First-principles data

crystal; symmetry; theory; bulk modulus [GPa]
AlGa6Sb7; I-4m2, no. 119; PET-OMat-S (machine-learned potential); 46
AlGa3InSb5; Imm2, no. 44; DFT-PBEsol; 50
Al2B4N5As; R3, no. 146; DFT (r2SCAN); 209
La3O4Br; P4/mmm, no. 123; SG4; 55
GaAg2SrGe; Imm2, no. 44; DFT-PBEsol; 67
D022 Ni3Mo; I4/mmm, no. 139; hybrid DFT (HSE06); 258
Al4NP3; Amm2, no. 38; GFN1-xTB (tight binding); 72
Na2K2SeTe; P4mm, no. 99; DFT (LDA); 24
Nb2WAlC2; P63mc; PET-OMAD-S (machine-learned potential); 203
Ge7Si3; R3m; MACE-MPA-0 (machine-learned potential); 76
Cr2WV; Fm-3m, no. 225; DFT (LDA); 287
In3BN2P2; P-4m2, no. 115; DFT-PBEsol; 116